Simulation summary

* ordered BeGe0.5Si0.5N2 (space group Pmn21): HSE computed band gap 5.88 eV
* SmVO3 (space group Pnma): r2SCAN+U ΔHf -3.26 eV per atom
* DyIr2Si2 (space group P4/nmm): r²SCAN (remark: 4f moments left out) magnetic moment per atom 0.00 μ_B/atom
* Mn2Fe3Ge (space group P63/mmc): r²SCAN ΔHf -0.02 eV per atom
* LiMgPdAl (space group F-43m): r²SCAN G 46 GPa, tensile modulus 117 GPa
* MoZn3 (111) (space group Pm-3m): r²SCAN (remark: on (111), with the saddle 0.02 eV below the gas) dissociative adsorption barrier of gas-phase H2O (r2SCAN) 0.00 eV
* BOYS (space group R-3), N interstitial defect (N_i): r²SCAN relaxation volume Ω_rel of an interstitial nitrogen atom 22.2 Å³, M_tot(host cell + one N atom) − M_tot(host cell) 1 μB
* BaPt5Si12 (space group C2/m): r²SCAN magnetic moment per atom 0.00 μ_B/atom
* MgNi5As2 (space group Immm): r²SCAN mass density 7.37 g/cm3, formation energy with respect to competing phases 41 meV atom⁻¹, crystal binding energy relative to isolated atoms 4.09 eV per atom, N(EF) 0.59 per eV per atom
* MnFeGa (space group P4/mmm): r²SCAN mass density 7.73 g/cm3, formation energy with respect to competing phases 29 meV atom⁻¹, crystal binding energy relative to isolated atoms 3.72 eV per atom, N(EF) 0.38 per eV per atom
* Bi2Si3O9 (space group P63/m): r2SCANh computed Eg^dir 5.15 eV, mass density 5.59 g/cm3, formation energy with respect to competing phases 2 meV atom⁻¹
* potassium strontium vanadate (111) (space group P212121): r²SCAN E_surf 0.64 J/m²